DFT results

| formula | system | method | remark | result |
|---|---|---|---|---|
| SiO$_2$(101) (α-cristobalite, 4.9 single silanols/nm²) | band of the symmetric Si-C stretch of CH3 bonded to Si (one mode per cell) at the reacting site after the step O-H* + SiMe3(NMe2) → O-SiMe3* + HNMe2, 1.6 nm² cell | r2SCAN+rVV10 | the product may have lower forms | mean length of the stretching bonds 1.861 Å; Cartesian force constant between the bond's two atoms (along the bond) 15.1 eV/Å² |
| amorphous Si3N4 with 4.3 NH2 and 4.3 NH per nm² | band of the antisymmetric N-H stretch of hydrogen-bonded NH2 bonded to Si (one mode per cell) at the reacting site before the step N-H* + SiMe3(NMe2) → N-SiMe3* + HNMe2, 1.2 nm² cell | PBEsol | one small patch, and a learned potential made the glass | mean length of the stretching bonds 1.019 Å |
| (10-10) surface of AlN with one OH group bonded to each outermost aluminum and one hydrogen atom to each outermost nitrogen | band of the O-H stretch of hydrogen-bonded OH bonded to Al and Hf (one mode per cell) at the reacting site after the step O-H* + HfCl4 → O-HfCl3* + HCl, 0.9 nm² cell | HSE06-D3(BJ) | the product may have lower forms | mean length of the stretching bonds 0.976 Å |
| zincblende ZnS(110) surface with one H$_2$S adsorbed per surface Zn atom and 1/3 of the molecules dissociated to SH + H | band of the less bonded S-H stretch of hydrogen-bonded SH2 bonded to Zn (one mode per cell) at the reacting site before the step S-H* + HfCl4 → S-HfCl3* + HCl, 1.2 nm² cell | rev-vdW-DF2 | - | mean length of the stretching bonds 1.379 Å |
| bare Ir(111) surface | band of the C-H stretch of CH bonded to two C and Co (5 modes per cell) at the reacting site after the step CoCp(CO)2 → Co(C5H5)(CO)* + CO*, 1.0 nm² cell | PBEsol | the product may have lower forms | mean length of the stretching bonds 1.091 Å |
| Ru(0001) covered by a quarter monolayer of hcp-hollow O in a (2×2) structure | band of the symmetric Ru-F stretch of F bonded to two Ru (one mode per cell) at the reacting site after the step WF6 → WF5* + F*, 1.0 nm² cell | rev-vdW-DF2 | the product may have lower forms | mean length of the stretching bonds 2.159 Å |
| (-111) facet of monoclinic HfO$_2$ hydroxylated to 2.3 terminal and 2.3 bridging OH sites per nm² | band of the O-H stretch of hydrogen-bonded OH bonded to two Hf (one mode per cell) at the reacting site before the step O-H* + O-Hf(OH)3* → (O)2Hf(OH)2* + H2O (earlier: HfCl4 binds at O-H and loses Cl as HCl, then H2O replaces the grafted group's Cl with OH, releasing HCl (three times)), 1.3 nm² cell | PBEsol | - | mean length of the stretching bonds 1.036 Å |
| bare Al(111) surface | band of the C-O stretch of CO bonded to Mo (the higher in wavenumber of 2 such; one mode per cell) at the reacting site after the step Mo(CO)6 → Mo(CO)5* + CO*, 1.1 nm² cell | r2SCAN+rVV10 | the product may have lower forms | mean length of the stretching bonds 1.148 Å; Cartesian force constant between the bond's two atoms (along the bond) 101.6 eV/Å² |
| H/Si(001)-(2×1) (fully covered apart from the reacting sites) | band of the symmetric Si-H stretch of SiH3 bonded to Si (one mode per cell) at the reacting site after the step SiH3CH3(g) → SiH3* + CH3* (at the two atoms of one dimer (bare Si and bare Si)), 2.4 nm² cell | PBEsol | the product may have lower forms | mean length of the stretching bonds 1.501 Å |
| bare Mo(110) | band of the N-C stretch of CH3 bonded to N (one mode per cell) at the reacting site after the step NMe2* → NMe* + CH3* (earlier: NMe2 is adsorbed alone), 1.1 nm² cell | r2SCAN+rVV10 | the product may have lower forms | mean length of the stretching bonds 1.463 Å; Cartesian force constant between the bond's two atoms (along the bond) 18.7 eV/Å² |
| amorphous InGaZnO4 with 6.9 OH per nm² | band of the Al-O stretch of O bonded to Al, In and Zn (mixed with the skeletal bend at Al bonded to Cl and three O; Zn-O stretch of O bonded to Al, In and Zn; the lower in wavenumber of 2 such; one mode per cell) at the reacting site after the step O-H* + O-AlCl2* → (O)2AlCl* + HCl (earlier: AlCl3 monomer binds at O-H and loses Cl as HCl), 1.2 nm² cell | r2SCAN+rVV10 | one small patch, and a learned potential made the glass; other bonds also changed, which the equation doesn't show; the product may have lower forms | mean length of the stretching bonds 1.802 Å; Cartesian force constant between the bond's two atoms (along the bond) 11.4 eV/Å²; share of the named motion in the band 28 % |
| bare Ge(100), with buckled dimers (p(2×2)) | band of the Ge-N stretch of N bonded to two C and Ge (one mode per cell) at the reacting site after the step Hf(NMe2)4 → Hf(NMe2)3* + NMe2*, 1.3 nm² cell | r2SCAN+rVV10 | the product may have lower forms | mean length of the stretching bonds 1.883 Å; Cartesian force constant between the bond's two atoms (along the bond) 13.2 eV/Å²; share of the named motion in the band 41 % |
| bare Rh(111) surface | band of the C-H stretch of CH2 bonded to C and two Rh (mixed with the C-H stretch of CH3 bonded to C; the higher in wavenumber of 2 such; one mode per cell) at the reacting site before the step Et* + H* → C2H6 (earlier: C2H6 dissociates at a bond to H), 1.0 nm² cell | PBEsol | - | mean length of the stretching bonds 1.109 Å |
| hydroxyl-terminated α-Al$_2$O$_3$(0001) (15.3 μ-OH/nm²) | band of the symmetric Mo-F stretch of F bonded to Mo (mixed with the Al-O stretch of OH bonded to two Al; bend of OH bonded to two Al; one mode per cell) at the reacting site before the step O-H* + O-MoF5* → (O)2MoF4* + HF (earlier: MoF6 binds at O-H and loses F as HF), 1.4 nm² cell | rev-vdW-DF2 | - | mean length of the stretching bonds 1.871 Å |
| pristine GaAs(110) | band of the As-Si stretch of Si bonded to As and three C (one mode per cell) at the reacting site after the step SiMe3(NMe2) → SiMe3* + NMe2*, 1.4 nm² cell | PBEsol | the product may have lower forms | mean length of the stretching bonds 2.391 Å |